Relaxed structures from a DFT study of these cases:
- bulk polar (Pca21) Hf0.5Zr0.5O2; ordered alloy, stress-free
- bulk fcc Pt; stress-free
- a shorted capacitor of polar (Pca21) Hf0.5Zr0.5O2 (111) between Pt(111) electrodes; 6 cation planes thick, ordered alloy, fcc Pt strained to fit the film, abrupt single-domain model

They can include metastable forms, forms that only their symmetry keeps from distorting, and reference structures, such as a clean host or a free molecule. Many lattices were held, and may come from another functional. Learned potentials proposed many of the starting structures, and made any amorphous part.

A periodic stack of film and electrode (12 Hf, 47 O, 35 Pt and 12 Zr atoms), relaxed in r2SCAN+rVV10 with its third lattice vector free:
106
Lattice="-3.4862 6.227 0 -7.2698 0 0 -3.076 -2.7805 29.8783" pbc="T T T"
Hf -1.961 2.869 0.129
O -5.698 5.152 0.443
O -9.29 4.881 0.656
O -3.184 1.409 0.766
O -7.426 2.761 1.183
O -0.339 -0.015 1.847
O -4.95 3.147 1.813
O -7.608 5.893 2.252
O -2.254 3.055 2.51
Hf -5.671 4.967 2.588
Hf -3.891 1.704 2.759
Zr -9.54 5.132 2.802
Zr -7.736 1.93 2.988
O -2.107 0.663 3.563
O -5.885 1.041 3.578
O -6.913 3.765 3.711
O -4.055 4.611 3.829
O -3.767 2.085 4.838
O -9.048 5.01 4.859
O -7.826 2.013 5.193
O -5.817 5.146 5.615
Hf -5.884 0.896 5.653
Zr -2.271 0.925 5.803
Hf -7.504 4.031 5.759
Zr -4.007 4.042 5.791
O -7.43 -0.163 6.431
O -5.663 2.794 6.427
O -4.233 0.166 6.54
O -9.506 3.161 6.77
O -7.233 4.257 7.93
O -2.184 0.722 7.977
O -5.995 0.938 8.149
O -4.27 4.211 8.143
Hf -7.687 -0.074 8.64
Zr -4.236 -0.09 8.614
Zr -5.855 2.924 8.683
Hf -9.596 2.974 8.792
O -3.998 1.89 9.253
O -9.396 4.966 9.402
O -7.778 2.214 9.457
O -8.442 -0.107 10.499
O -5.437 3.387 10.654
O -3.876 -0.257 10.757
O -9.751 2.937 10.984
O -6.111 0.832 11.36
Hf -4.184 1.766 11.471
Zr -7.966 1.754 11.591
Zr -9.311 4.976 11.66
Hf -5.795 5.01 11.858
O -7.589 3.789 12.182
O -9.669 0.903 12.535
O -11.107 4.724 12.577
O -4.863 2.312 13.241
O -5.124 -0.632 13.564
O -7.492 1.786 13.711
O -2.501 -1.198 13.969
O -9.556 3.065 14.304
Hf -7.677 3.833 14.441
Zr -11.427 3.83 14.595
Zr -9.245 0.848 14.654
Hf -5.842 0.898 14.673
O -7.5 -0.356 14.968
O -3.897 1.201 15.321
O -5.965 2.931 15.377
Pt -4.555 -1.559 17.1
Pt -8.585 2.016 17.227
Pt -9.189 -0.65 17.345
Pt -6.561 0.195 17.395
Pt -3.906 1.115 17.403
Pt -6.013 2.948 17.45
Pt -10.621 3.802 17.357
Pt -8.011 -1.391 19.795
Pt -5.394 -0.515 19.806
Pt -10.066 0.394 19.767
Pt -7.45 1.279 19.766
Pt -4.827 2.166 19.769
Pt -9.454 3.061 19.774
Pt -6.859 3.945 19.765
Pt -8.999 -0.452 22.139
Pt -11.026 1.325 22.127
Pt -8.379 2.204 22.141
Pt -4.347 -1.339 22.181
Pt -6.365 0.416 22.213
Pt -5.78 3.097 22.178
Pt -10.44 3.985 22.161
Pt -3.292 -2.219 24.536
Pt -7.941 -1.36 24.532
Pt -9.961 0.446 24.495
Pt -7.359 1.339 24.537
Pt -11.996 2.201 24.544
Pt -9.401 3.125 24.515
Pt -5.348 -0.445 24.672
Pt -4.293 -1.333 26.944
Pt -8.917 -0.43 26.913
Pt -10.96 1.367 26.878
Pt -8.354 2.257 26.919
Pt -12.988 3.133 27.029
Pt -6.913 -2.22 27.115
Pt -6.338 0.451 27.061
O -10.666 1.194 28.942
O -4.149 -1.462 29.013
O -6.856 0.901 29.191
Hf -6.799 3.04 29.645
Zr -8.901 0.237 29.681
O -8.861 -1.786 29.84
Zr -10.701 3.212 29.761
